(101) surface of α-cristobalite SiO<sub>2</sub> with 4.9 Q³ silanols/nm², band of the bend of OH bonded to Si (mixed with the Si-O stretch of OH bonded to Si; one mode per cell) at the reacting site before the step O-Hf(OMe)3* + H2S → O-Hf(OMe)2(SH)* + MeOH (earlier: Hf(OMe)4 monomer binds at O-H and loses OMe as MeOH), 1.6 nm² cell
functional: rev-vdW-DF2
remark: such values missed their lab check in r2SCAN+rVV10
harmonic wavenumber: 882 cm-1